First-principles data

p(2×2) asymmetric-dimer model of clean Si(100), one impact of a neutral 5 eV Cl atom, perpendicular incidence, nominal impact point 0.1 Å from the topmost Si, incidence axis 0.10 Å from Si in the top layer and 1.82 Å from Si 1.4 Å below that layer, Ts = 0 K, depth zero at the host's topmost atom and increasing into the bulk; r2SCAN molecular dynamics (remark: one trajectory, not a mean); gain in potential energy (at 109.2 fs) 1.82 eV; gain in potential energy (at 148.2 fs) 2.59 eV; gain in potential energy (at 205 fs) 0.44 eV; gain in potential energy (at 245.8 fs) -0.19 eV; gain in potential energy (at 269.8 fs) -0.53 eV; gain in potential energy (at 329.8 fs) 0.07 eV
(0001) facet of a graphite crystal, one impact of a neutral 14 eV Ar atom, 45° off normal, 0 K slab, initial line of flight 2.00 and 1.01 Å from two C atoms of the top layer, depth z positive into the slab from the outermost host atom; r2SCAN molecular dynamics (remark: one trajectory, not a mean); gain in potential energy (at 1.3 fs) -0.03 eV; gain in potential energy (at 9.2 fs) 0.05 eV; gain in potential energy (at 17.2 fs) 0.47 eV; gain in potential energy (at 25.3 fs) 1.87 eV; gain in potential energy (at 34.4 fs) 4.76 eV; gain in potential energy (at 38.6 fs) 5.35 eV
monolayer MoS2, one impact of a neutral 25 eV Ar atom, incident along the normal, aimed at a point 0.1 Å from the highest Mo atom, on a line that passes 1.77 Å from S at the top and 1.80 Å from S at the top, slab at 0 K, depths below the host's highest atom, negative above it; r2SCAN molecular dynamics (remark: one trajectory, not a mean); gain in potential energy (at 164.4 fs) 10.83 eV; gain in potential energy (at 374.3 fs) 12.62 eV
monoclinic-phase HfO2(-111) without adsorbates, one impact of a neutral 35 eV Ar atom, incident along the normal, aimed at a point 0.1 Å from the middle of the widest gap between the top atoms, on a line that passes 0.30 Å from O 2.0 Å below the top and 1.78 Å from Hf 1.5 Å below the top, slab at 0 K, depths below the host's highest atom, negative above it; r2SCAN molecular dynamics (remark: one trajectory, not a mean); gain in potential energy (at 28.9 fs) 17.42 eV; gain in potential energy (at 39.9 fs) 21.24 eV; gain in potential energy (at 83.1 fs) 21.47 eV; gain in potential energy (at 115.8 fs) 21.56 eV; gain in potential energy (at 130.3 fs) 18.72 eV; gain in potential energy (at 158.8 fs) 19.50 eV
Si3N4 (amorphous, rearranged, with NH2 and NH), one impact of a neutral 25 eV Ar atom, incident along the normal, aimed at a point 0.1 Å from the highest Si atom, on a line that passes 0.60 Å from H 0.7 Å above the top and 0.66 Å from N at the top, slab at 0 K, depths below the host's highest atom, negative above it; r2SCAN molecular dynamics (remark: the total energy wasn't well conserved; one trajectory, not a mean; a learned potential made the glass); gain in potential energy (at 215.2 fs) 12.17 eV; gain in potential energy (at 337.1 fs) 8.93 eV
bare W(100), one impact of a neutral 15 eV He atom, incident along the normal, on a line that passes 1.86 Å from W at the top and 1.99 Å from W at the top, slab at 0 K, depths below the host's highest atom, negative above it; r2SCAN molecular dynamics (remark: one trajectory, not a mean); gain in potential energy (at 0.5 fs) 0.07 eV; gain in potential energy (at 2.9 fs) 0.22 eV; gain in potential energy (at 5.4 fs) 0.60 eV; gain in potential energy (at 7.8 fs) 1.39 eV; gain in potential energy (at 10.4 fs) 2.98 eV; gain in potential energy (at 13.3 fs) 5.51 eV
clean Pt(111), one impact of a neutral 6.8 eV Xe atom, 45° off normal, 0 K slab, initial line of flight 0.92 and 1.05 Å from two Pt atoms of the top layer, depth z positive into the slab from the outermost host atom; r2SCAN molecular dynamics (remark: one trajectory, not a mean); gain in potential energy (at 1.3 fs) -0.06 eV; gain in potential energy (at 24 fs) -0.10 eV; gain in potential energy (at 44.4 fs) -0.12 eV; gain in potential energy (at 64.9 fs) -0.04 eV; gain in potential energy (at 85.6 fs) 0.34 eV; gain in potential energy (at 107.4 fs) 1.82 eV
rearranged form of amorphous SiO2 with F, one impact of a neutral 15 eV Ar atom, incidence along the surface normal, impact parameter 0.56 Å with respect to F at 1.4 Å depth and 0.92 Å with respect to Si at 2.3 Å depth, surface temperature 0 K, depth counted downward from the top host atom; r2SCAN molecular dynamics (remark: the total energy wasn't well conserved; one trajectory, not a mean; a learned potential made the glass); gain in potential energy (at 72.4 fs) 9.14 eV; gain in potential energy (at 98.1 fs) 7.24 eV; gain in potential energy (at 218.1 fs) 8.25 eV; gain in potential energy (at 344.1 fs) 4.80 eV; gain in potential energy (at 470.1 fs) 4.53 eV; gain in potential energy (at 596.1 fs) 3.08 eV